1. tetragonal Ir-Pt-Al compound Ir4PtAl5 (space group #123), Ge_{Al} (next to 8 Ir), 1/20 substitution: DFT-r2SCAN substitution energy 2.44 eV
2. orthorhombic Sr-Pd compound SrPd12 (space group #71), Cd_{Pd} (site 2 of 3), 1/24 substitution: PET-OMat-S (machine-learned potential) substitution energy -1.09 eV
3. Ca5Ge3O (space group Fmmm), Ga substituting for Ge (site 3 of 3), 1 in 12: DFT-HSE06 density of electronic states g(E) within roughly 0.4 eV on either side of the Fermi level 0.373 states/eV per atom
4. (010) orthorhombic HgCd2SeTe2 surface (space group #36), 7.8 Å thick: TM (remark: doubtful: it includes the strain energy of another functional's geometry) specific surface energy 0.21 J/m^2
5. tetragonal Al2Co2RhIrTi2 (space group #115), Hf_{Ti}, 1/8 substitution: r2SCAN+rVV10 density of electronic states g(E) within roughly 0.4 eV on either side of the Fermi level 0.297 states/eV per atom, spin polarization around the Fermi energy 95.59 %, total spin moment per cell 8 Bohr magnetons, maximum spin magnetic moment on a single atom 1.286 Bohr magnetons
6. (001) monoclinic Sn3AsTe2 surface (space group #12), 19.7 Å thick: vdW-DF3-opt1 density of electronic states g(E) within roughly 0.2 eV on either side of the Fermi level 0.440 states/eV per atom
7. rhombohedral tin diselenide (space group #166): HSE06+D3 lattice parameter a 3.812 angstrom, unit-cell parameter c 19.44 angstrom, density 5.632 g/cm³, mean NN distance 2.698 angstrom, mean spacing of neighbouring layers 6.480 angstrom; vs experiment: SnSe2 (trigonal, P-3m1): density = 6.01 g/cm³
8. rhombohedral In4Te2SeS (space group #160), Al_{In} (site 1 of 4), 1/16 substitution: PBEsol+D3(BJ) (remark: doubtful: it includes the strain energy of another functional's geometry) substitution energy -0.13 eV
9. cubic La-Ag-Zn compound LaAgZn2 (space group #225), Sn_{Zn}, 1/16 substitution: DFT-r2SCAN density of electronic states g(E) within roughly 0.4 eV on either side of the Fermi level 0.423 states/eV per atom
10. tetragonal CsRbSe (cesium rubidium selenide) (space group #129): TASK theoretical energy gap 4.30 eV
11. rhombohedral AgTl2I3 (silver thallium iodide) (space group #148), Cl_{I} (1-fold site), 1/18 substitution: HSEsol theoretical width of the largest electronic gap close to E_F 2.951 eV, theoretical gap between the highest occupied and lowest unoccupied levels 2.951 eV
12. trigonal RbLiPbCl6 (rubidium lithium lead chloride) (space group #149): DFT-HSE06 theoretical energy gap 3.09 eV